Simulation summary

[DFT-LDA] ordered Sc0.5In0.5N(010) surface (Pmmn, #59), 6.9 Å slab (remark: doubtful: it includes the strain energy of another functional's geometry): surface energy = 1.2 J/m²
[r2SCAN meta-GGA] ordered Al0.75In0.25As0.25Sb0.75 (R3m, #160): hole mass (harmonic mean over directions) = 0.189 m_e, highest zone-centre vibration of the computed cell = 336.7 cm⁻¹, energy of mixing from In4AsSb3 and Al4AsSb3 in the P-43m structure = 7.874 meV/atom
[DFT (PBE)] ordered Ga0.6Al0.4P(11-20) surface (R3m, #160), 7.8 Å slab: surface energy = 0.8 J/m²
[DFT (PBEsol)] BiO6Sc2Ti (R3, #146): volume = 12 Å³ per atom
[DFT (PBEsol)] ordered Na0.5Li0.5C (C2, #5), Sr replacing Na (Sr_Na) (14-fold site), sublattice concentration 1/6 (remark: doubtful): net spin moment of the cell = 0.206 μB, largest spin moment on one atom = 0.014 μB
[DFT (PBEsol)] cubic caesium lead fluoride (Pm-3m, #221): lattice constant a = 4.805 Å, density = 5.945 g/cm³, mean distance to the nearest neighbour = 2.601 Å, mean distance from Pb to its 6 nearest neighbours = 2.402 Å [experiment: a = 4.81 Å (perovskite, high-temperature form), density 6 g/cm³]
[DFT (PBE)] BaSnGe2 (Cmcm), (001) surface, 10.4 Å film: density of states at the Fermi level = 0.187 states/eV per atom
[DFT (PBE)] BrN2ScV2(11-20) surface (P-6m2, #187), 7.8 Å slab: density of states within about 0.2 eV of the Fermi level = 0.786 states/eV per atom